DFT results

Q: What does DFT (LDA) give for InAlP2 in P-4m2, No. 115?
A: The directional harmonic mean hole mass ⟨1/mh*⟩⁻¹ is 0.246 m_0.

Q: What does DFT-PBE give for Ga6AsN5 in P31m, No. 157 ((0001) in-plane biaxial strain of +0.8%)?
A: The conduction-band effective mass is 0.10 m_0.

Task: estimate the DFT (LDA) result for NiRu in P4/mmm, No. 123.
Answer: DOS near EF (about ±0.2 eV) 1.318 states/eV per atom and ⟨vF⟩ 3.829 10⁵ m/s

Q: What does WC give for HfZr2SiO8 in I-4, No. 82 (constrained to the HfZr2TiO8 lattice)?
A: The theoretical electronic band gap is 3.95 eV.

Q: What does GFN1-xTB (tight binding) give for platinum (Pt) in Fm-3m, No. 225?
A: The c11 is 198.4 GPa, the c12 is 191.2 GPa and the c44 is -24.16 GPa.
In the lab, it shows a C11 of 346 GPa (single crystal), a C12 of 251 GPa (fcc) and a C44 of 76 GPa (fcc).

Task: estimate the PET-OMat-S (machine-learned potential) result for Rb4PtPd in R-3m, No. 166.
Answer: polycrystalline shear modulus in the Voigt-Reuss-Hill approximation 4.26 GPa, Young's modulus E in the Hill approximation 11.40 GPa, c11 16.99 GPa, c12 8.47 GPa, c13 9.57 GPa and c33 15.83 GPa

Task: estimate the SCAN result for ScCdInO4 in R3m.
Answer: theoretical electronic band gap 1.52 eV

Q: What does GFN1-xTB (tight binding) give for WMo2ReS8 in Pmm2 (remark: doubtful: it relaxed to a cell whose proportions differ from the given one's by over 8%)?
A: The DOS near EF (about ±0.4 eV) is 0.234 states/eV per atom, the polycrystalline shear modulus in the Voigt-Reuss-Hill approximation is 22.82 GPa, the Young's modulus E in the Hill approximation is 59.99 GPa and the Poisson's ratio from the Hill-averaged bulk and shear moduli is 0.315.

Q: What does DFT-PBEsol give for rhombohedral Sb in R-3m?
A: The frequency of the lowest Γ-point optical mode (negative values denote imaginary frequencies) is 92.64 1/cm.

Q: What does LDA (VWN) give for W4S5Se3 in Pm, No. 6 (Pm-ordered, unlike-pair fraction 25%) (remark: doubtful: it includes the strain energy of another functional's geometry)?
A: The ΔE relative to the Pm ordered structure (35% unlike pairs) is -1.019 meV atom⁻¹.

Q: What does DFT-PBEsol give for strontium gallium tantalate (Sr2GaTaO6) in I4/m, No. 87 (-3% [001] uniaxial strain, lateral dimensions fixed)?
A: The frequency of the lowest Γ-point optical mode (negative values denote imaginary frequencies) is -77.80 1/cm, the mean clamped-ion dielectric constant is 4.534, the direction-averaged n(0) is 2.129 and the optical anisotropy Δn (ne − no) is 0.009.

Q: What does DFT (LDA) give for Si3C in R3m, No. 160 (-4.5% uniaxial strain parallel to [1-100])?
A: The DOS near EF (about ±0.2 eV) is 0.230 states/eV per atom, the ⟨vF⟩ is 8.846 10⁵ m/s, the energy relative to the unstrained structure is 12.05 meV atom⁻¹ and the stress along the uniaxial loading direction (positive for tension) is -6.922 GPa.

Task: estimate the LAK result for SrPbHf2O6 in P4/mmm (remark: doubtful: it includes the strain energy of another functional's geometry).
Answer: heat of formation -3.33 eV atom⁻¹

Q: What does DFT-PBEsol give for Zn3S2Te in I-4m2?
A: The atomic volume is 21.9 Å³ per atom.

Q: What does PBE+D3(BJ) give for TaMoSe4 in P-6m2?
A: The c33 is 48.55 GPa and the c44 is 19.48 GPa.

Q: What does PET-OMat-S (machine-learned potential) give for Li3Mg5 in P3m1, No. 156?
A: The c44 is 12.70 GPa.